Computed values

With DFT-r2SCAN, we obtain for InMnNNi2 [P4/mmm] a total magnetic moment per atom of 0.6 μB/atom.

Calculations on Li5MnPt6 [Immm] (spins ferromagnetic) with DFT-r2SCAN yield a total magnetic moment per atom of 0.4 μB/atom.

With BEEF-vdW, we obtain for CGe4SnV4 [I-4m2] (on the lattice of SnSi4CGe4) a total magnetic moment per atom of 0.3 μB/atom.

Calculations on Co4Ga3Ge [R-3m] with MVS yield a total magnetic moment per atom of 0.3 μB/atom.